When hexagonal InLaPt [P-62m, #189] is calculated with r2SCAN meta-GGA, the magnitude of C_Q(In) is 26.9 MHz and the highest In NQR frequency is 4.45 MHz.
When hexagonal BaSnZn [P-6m2, #187] is calculated with r2SCAN meta-GGA, the magnitude of C_Q(Zn) is 27.2 MHz, the highest Zn NQR frequency is 8.15 MHz, the principal EFG component V_zz at the Sn site is -4.83 ×10²¹ V/m² and the η of the EFG at Sn is 0.00.